Calculated properties

Crystal	Symmetry	System	Method	Remark	Result
hydroxylated bixbyite In2O3(111) with 3.4 bridging OH/nm²	-	reaction O-InMe2* + O → O-InOMe* + Me (ligand's substitution by a radical; following O-H* + InMe3 → O-InMe2* + CH4; the grafted In is bonded to one O and one OH of the surface), 1.78 nm² cell	rev-vdW-DF2//r2SCAN+rVV10	not checked against measurements; no saddle was found	overall barrier (largest rise from any state to a later one, desorption included) 0.34 eV
rearranged form of amorphous SiO2 with free OH, then modified (added HF: 5.5 per nm²)	-	recoil ejection of SiF2(OH) from the surface, kick along the outward normal to the group SiF2(OH) as a whole, which has 1 Si-O bond to the surface and whose Si lies 1.40 Å below the highest atom, 1.45 nm² cell at 0 K	r2SCAN	a learned potential made the glass	mean Bader charge of the O bonded to it (before the kick) -1.61 e
hydroxylated anatase TiO2(001), with 4.7 terminal OH per nm²	-	surface Ti atom (bonded to 5 O, and to C of the adsorbate; 1.5 Å below the adsorbate-free surface's top heavy atom) beside intact adsorbed 1,3-dimethylimidazol-2-ylidene, coverage 0.78 per nm²	r2SCAN on r2SCAN+rVV10 geometries	the real surface's full reconstruction is left out; at best metastable, as a reacted form is lower	Bader charge of Ti (ground state) 2.31 e; Bader charge of Ti (with the core hole, counting its charge) 2.08 e
4H-SiC	P6_3mc	O replacing C complexed with an interstitial H atom (O_C–H_i), on the hexagonal site of C, net spin 0 μB at charge +3 and 1 μB at charge +2	DD-r2SCAN	one charge is never the lowest (negative U); the pair isn't bound at some charges; such values missed their lab check	relaxation energy (charge +3, from the geometry of charge +2) 0.96 eV; relaxation energy (charge +2, from the geometry of charge +3) 0.84 eV
amorphous SrTiO3	-	reaction Sr-O + H2 → Sr-H + H-O of one molecule with one Sr-O bond, at one 2.55 Å bond picked for a low transition state, with the attacked Sr bonded to 8 O, and the leaving O to 2 Ti and 2 Sr at angles of 99°, 118° and 155° to the bond	r2SCAN+rVV10	a learned potential made the glass; other bonds change too; reducing the cations instead may be far more favourable; the attacked bond doesn't fully break	zero-point correction to the transition-state energy (relative to the free gas and the empty glass) 0.11 eV; zero-point correction to the reaction energy (from the free gas and the empty glass) 0.23 eV
hexagonal La2O3	P-3m1	Hf replacing La complexed with Hf replacing La (Hf_La–Hf_La), in its lowest form at each charge	HSE06	depends on the cell's size; its two charges lie on unlike sites or axes; not checked against measurements	transition level above the valence band top at a hydrostatic volume change of +1.5% (0/-2) 5.078 eV; transition level above the valence band top at -2% biaxial strain in the (001) plane (0/-2) 5.293 eV; transition level above the valence band top at +2% biaxial strain in the (001) plane (0/-2) 4.832 eV; transition level above the valence band top at -1% strain under uniaxial stress along [100] in the most favourable orientation (0/-2) 5.107 eV
amorphous In-Ga-O with In:Ga = 1:5	-	In atom (bonded to 6 O at 2.10 to 2.43 Å), defect-free, quenched sample 7	HSE06 on r2SCAN geometries	such values missed their lab check, which had only other elements; a learned potential made the glass	quadrupole coupling C_Q of ¹¹⁵In 221 MHz
ordered Hf0.5Zr0.5O2	P-1	interstitial Au atom (Au_i), an ordered alloy, in the growth that favours it most, with chemical potentials relative to the elements of 0 eV for Au	r2SCAN with HSE06 band edges	a lower state may be missing; an unsure finite-size correction; not checked against measurements	formation energy with Fermi level at valence band top (charge +3) -1.46 eV
GaAl3P4	P-43m	B on P's site, an ordered alloy	r2SCAN with HSE06 band edges	-	lowest stable charge -2 e
amorphous mixed oxide of indium, gallium and zinc in the atomic proportions 1:3:6	-	In atom (bonded to 4 O; 3.02 Å from the defect) at an O vacancy holding two H (charge +2; as one H on metal and a hydroxyl; the missing O was bonded to 4 Zn; nearest metals Zn at 1.8 Å, Zn at 2.1 Å, Zn at 2.7 Å, Zn at 2.9 Å and Ga at 3.5 Å)	r2SCAN	not checked against measurements; a learned potential made the glass; without the cell's charged background, about 0.2 eV higher per unit of positive charge; with the core hole its sign may differ	initial-state In 1s binding-energy shift (relative to its element's mean in the defect-free film) 0.63 eV; initial-state In 1s binding-energy shift (relative to the same atom without the defect) 0.31 eV
MoSi2	P6_222	C40 structure, in tension along [0001], other stresses relaxed	r2SCAN	treated as a metal, though r2SCAN gives it a small gap; past the first instability in r2SCAN	transverse strain (along [2-1-10], at 30% tensile strain) -3.6 %; transverse strain (along [2-1-10], at 32.5% tensile strain) -3.7 %
diamond cubic Si	Fd-3m	Zn on Si's site next to interstitial Co, charge 0, spin 1/2, about Cs symmetry, nucleus: Si with 4 Si at 2.36 to 2.39 Å and 1 Co at 2.84 Å, 2.84 Å from the atom with the most spin	r2SCAN on HSE06 geometries	the ground state is unsure; may be spin-contaminated	net spin on the atom (in its Voronoi cell) -0.002 electrons
amorphous In-Ga-Zn oxide (In:Ga:Zn = 1:4:1)	-	O atom (bonded to 1 Ga and 2 Zn; 2.65 Å from the defect) at interstitial H (charge -1; as H on metal; nearest metals Zn at 1.7 Å, Zn at 1.7 Å, Ga at 2.6 Å, Ga at 3.1 Å and In at 3.3 Å)	LAK on r2SCAN geometries	such values missed their lab check; a learned potential made the glass; usually not the lowest form at this charge	quadrupole coupling C_Q of ¹⁷O -4.38 MHz
TaSi2	P6222	-	r2SCAN	not checked against measurements	bulk ballistic conductance per area at 300 K (along [0001]) 0.333 ×10¹⁵ S/m²
intermediate of the gas-phase ligand exchange Pt(acac)2 + SiH(CH3)3 → PtH(acac) + Si(CH3)3(OC(CH3)(CHC(CH3)(O)))	-	singlet, whose only reacting bonds are the old Pt-O and the new Pt-H; acac: acetylacetonate	ωB97M-V//ωB97X-D3(BJ)	not checked against measurements	enthalpy at 298 K relative to the separated reactants -47.4 kJ/mol
Al3Sc	Pm-3m	randomly placed Rh atoms on Al sites, 2.9 per 100 lattice sites, or 4% of the Al sites	PBEsol	-	root-mean-square displacement of the atoms from their lattice sites 0.06 Å; largest principal strain against the perfect crystal at equal volume (in any cell, uncertain by up to 2 points) 0.4 %